DFT results

Cd3Ni2Co [No. 123] | DFT (PBEsol) | electronic density of states near the Fermi level (within about 0.2 eV): 0.674 states/eV per atom
CdZnHgMgTe4 [No. 8], (010) biaxial strain, ε∥ = -3%, ε⊥ = 0 | DD-PBE0 | computed band-gap energy: 1.46 eV